* interstitial C at the Σ17 (1 -5 5)/(-7 -1 1) asymmetric grain boundary (61.9°) in fluorite CoSi2, ML-potential energy ranking 2 of 107 (1 = lowest energy), solute loading 0.99 atoms per nm²: r2SCAN (remark: may depend on the cell's size) shortest C–Si interatomic distance 1.85 Å, Voronoi volume of the C solute 10.1 Å3